Simulation summary

When an In atom (bonded to 6 O at 2.14 to 2.35 Å) in amorphous InGaO_x (In/Ga = 2/1) (defect-free, quenched sample 8) is calculated with HSE06 on r2SCAN geometries (remark: such values missed their lab check, which had only other elements; a learned potential made the glass; the sign means little, as η is near 1), the quadrupole coupling C_Q of ¹¹⁵In is 185 MHz.

We ran r2SCAN on a vanadium substitutional on Al in alpha-AlF3 and found that its unpaired electrons (charge +2) is 0.0, its unpaired electrons (charge +1) is 1, its unpaired electrons (charge 0) is 2, its unpaired electrons (charge -1) is 3, its local moment on the V atom (charge +1, in its PAW sphere) is 0.96 μB and its local moment on the V atom (charge 0, in its PAW sphere) is 1.85 μB.

When SiHCl3* dissociation to SiCl3* + H* on the (111) face of Si-terminated NiSi2 carrying 7.8 CO per nm² (1.15 nm² cell) is calculated with optB88-vdW//rev-vdW-DF2 (remark: the same calculation in rev-vdW-DF2 missed its lab check on clean surfaces' barriers; the layer has a lower arrangement that the search missed; counts from the reactant's rearranged layer; the top may be too high, as its layer is in a higher form than the reactant's; the layer is metastable; only an estimate, as no saddle converged), the energy of the transition state relative to the gas-phase reactant is 1.59 eV.

When a free-standing (010) slab of polar orthorhombic (Pca21) ZrO2 with 6 cation layers (polar axis c, with 2 HCl taken up on each face per 27 Å² cell) is calculated with r2SCAN+rVV10 (remark: not checked against measurements; the bare film is only metastable), the energy change from the bare film (per HCl taken up, negative if favorable) is -2.017 eV.

We ran rev-vdW-DF2 on atomic F adsorbed on Al-terminated RuAl(100) precovered with 14.9 F per nm² (1.07 nm² cell) (remark: the surface itself rearranges; the layer rearranges into a higher form than its reference, and a lower one may exist) and found that its shortest bond from adsorbate F to surface Al is 1.86 Å.

When reacted AlMe2(OiPr) (split into Al (on N), 2 × CH3 (on Si) and C3H7O (on Si)) on bare β-Si3N4(0001) (coverage 0.67 per nm²) is calculated with r2SCAN on r2SCAN+rVV10 geometries (remark: the surface is metastable, as it has a lower form; other products may be lower), the shift of the vacuum level by the adsorbate (relative to the adsorbate-free surface) is -0.75 eV.

When an O atom (bonded to 1 Si at 1.69 Å and 3 Hf at 2.28 to 2.50 Å; bonded to the added Si; 4.2 Å into the monoclinic HfO2(010) from the electrode's outer plane) at Si on Hf's site (3.6 Å into the monoclinic HfO2(010) from the electrode's outer plane) in a stack of TiN(001)/monoclinic HfO2(010)/TiN(001) capacitor with excess oxygen (3.7 atoms/nm²) is calculated with PBEsol ΔSCF on r2SCAN geometries (remark: atoms' shifts narrowly missed their lab check; one small model of the interface; includes a wider rearrangement of the stack; the shift's zero is unsure by a few tenths of an eV), the core-level O 1s binding-energy shift (relative to the mean line 3 to 5.5 Å from the metal in the monoclinic HfO2(010) without the defect) is 0.84 eV, the initial-state part of the O 1s shift (relative to the mean line 3 to 5.5 Å from the metal in the monoclinic HfO2(010) without the defect) is 0.57 eV and the final-state (screening) part of the O 1s shift (relative to the mean line 3 to 5.5 Å from the metal in the monoclinic HfO2(010) without the defect) is 0.27 eV.

We ran rev-vdW-DF2 on AlH2(CH3)(ads) → AlH(CH3)(ads) + H(ads) on Al-terminated D023-ZrAl3(110) (remark: this method missed its lab check) and found that its activation barrier from the adsorbed reactant is 0.34 eV and its energy of the transition state relative to the gas-phase reactant is -1.87 eV.

When the reaction Si-N + HCl → Si-Cl + H-N of one molecule with one Si-N bond in amorphous-phase Hf2Si2O5N2 (at one 1.7 Å bond picked for a low transition state, with the attacked Si bonded to 3 O and 1 N, and the leaving N to 2 Si and 2 Hf at angles of 88°, 121° and 142° to the bond) is calculated with PBE0-D3(BJ) on r2SCAN+rVV10 geometries (remark: the same calculation in r2SCAN+rVV10 missed its lab check on reaction energies; a learned potential made the glass; the search is unsure in glasses with a metal; the attacked bond doesn't fully break), the reaction energy (from the free gas and the empty glass, negative if favourable) is 0.35 eV.

When an ordered monolayer of the alkyne C14H26 (R-C≡CH → RCC* + ½ H2, R = dodecyl) on clean platinum (111) surface (4.28 molecules per nm², 2 per cell) is calculated with rev-vdW-DF2 (remark: this kind of calculation missed its lab check; such changes were mostly too negative), the change in work function on coating is -2.48 eV.

When *CH3OH → *CH2OH + *H on Mo(321) predosed with iodine to 6.3 atoms nm⁻² (1.11 nm² cell) is calculated with r2SCAN+rVV10//rev-vdW-DF2 (remark: not checked against measurements), the reaction energy (each species adsorbed separately) is -0.11 eV.

We ran HISS on a regular As-As bond with added H near the interface of Al2O3 on As-terminated GaAs(001) (1.0 Å into the GaAs from interface 1, the upper As-terminated (001) face of GaAs against Al2O3) (remark: one site in one model; includes a wider rearrangement of the stack; the same calculation in HSE06 missed its lab check) and found that its transition level above valence band of GaAs (+1/-1) is 0.43 eV.